Pb substituting for Sn in SnGe5Si2 (I-4) (1 in 5) was studied in hybrid DFT (HSE06) (remark: doubtful: it includes the strain energy of another functional's geometry), where its substitution energy equals 0.6 eV.
Within DFT (r2SCAN), La-site Hf in LiLa2FeO6 (R-3, rhombohedral) (1 in 8) (remark: not the ground state; doubtful) is found to have a substitution energy of 0.6 eV.
Within DFT (r2SCAN), Rh substituting for Pt in L10 CoPt (P4/mmm) (1 in 16) (remark: doubtful: it includes the strain energy of another functional's geometry) is found to have a substitution energy of 0.4 eV.
Cu-site Te in cuprite Cu2O (1 in 16) was studied in SevenNet-l3i5 (machine-learned potential), where its substitution energy equals 0.6 eV.
Within DFT (r2SCAN), Ge-site vanadium in Ag2In2GeSe6 (Cc, monoclinic) (1 in 4) is found to have a substitution energy of -0.8 eV.
Sn-site Ag in columbite-type SnO2 (1 in 8) was studied in PET-OMat-S (machine-learned potential), where its substitution energy equals 6.6 eV.
Within DFT-PBEsol, Nb substituting for Ti in delta′-Ti2N (I41/amd) (1 in 20) is found to have a substitution energy of 0.7 eV.
Co-site Ru in Nb2CoNi3 (P63/mmc, hexagonal) (1 in 6) was studied in DFT (r2SCAN), where its substitution energy equals -0.1 eV.
Within PET-OMat-S (machine-learned potential), Ge substituting for B in Al3B2As5 (I-4m2) (1 in 10) is found to have a substitution energy of -0.5 eV.
Within MACE-MPA-0 (machine-learned potential), V substituting for Fe (8-fold site) in Fe5Si3 (P63/mcm) (1 in 20) is found to have a substitution energy of 0.2 eV.
Ti-site In (6-fold site) in ε-TiO (1 in 18) was studied in OFR2 (remark: doubtful: it includes the strain energy of another functional's geometry), where its substitution energy equals 5.3 eV.
Ti substituting for La in SrLaNiO4 (Cmcm) (1 in 4) was studied in r2SCAN+rVV10 (remark: doubtful: it includes the strain energy of another functional's geometry), where its substitution energy equals 0.6 eV.
In-site Y in In6GaN7 (R-3, rhombohedral) (1 in 12) was studied in optB88-vdW (remark: doubtful: it includes the strain energy of another functional's geometry), where its substitution energy equals -4.6 eV.
Bi substituting for In in L12 Pt3In (Pm-3m) (1 in 8) was studied in DFT (r2SCAN), where its substitution energy equals 1.3 eV.
Within DFT-PBEsol, C-site B (site 2 of 2) in 4H-SiC (1 in 16) (remark: doubtful) is found to have a substitution energy of 2.1 eV.
In-site Cd in La4RhIn (C2/c, monoclinic) (1 in 4) was studied in hybrid DFT (HSE06), where its substitution energy equals 0.7 eV.
Pd-site Au (site 1 of 2) in Pd2In (Pnma, orthorhombic) (1 in 16) was studied in DFT-PBEsol, where its substitution energy equals 0.3 eV.
Within r2SCAN+SOC, Nb-site Sc in Nb2Pd9Bi (P4/mmm, tetragonal) (1 in 4) is found to have a substitution energy of -2.4 eV.
Within r2SCAN+rVV10, Fe-site Mn in AgFeS2O8 (C2/m, monoclinic) (1 in 4) (remark: not the ground state; doubtful: it includes the strain energy of another functional's geometry) is found to have a substitution energy of -0.9 eV.
Within DFT-PBEsol, Zr-site Ta (next to 3 C) in Zr3AlCN (P-3m1, trigonal) (1 in 18) is found to have a substitution energy of 0.0 eV.
Within hybrid DFT (HSE06), Sr-site K in SrO2 (Cmcm, orthorhombic) (1 in 12) (remark: doubtful: it includes the strain energy of another functional's geometry) is found to have a substitution energy of 4.3 eV.
Within hybrid DFT (HSE06), Ta-site Mo in HfTaAg (P4/nmm, tetragonal) (1 in 8) is found to have a substitution energy of -0.3 eV.
Within AM05, Ti-site Lu (site 2 of 2) in D024 TiPt3 (1 in 8) (remark: doubtful: it includes the strain energy of another functional's geometry) is found to have a substitution energy of -0.6 eV.
Within PET-OMat-S (machine-learned potential), Ni substituting for Ir in TiIrCo6 (P4/mmm) (1 in 4) is found to have a substitution energy of 0.0 eV.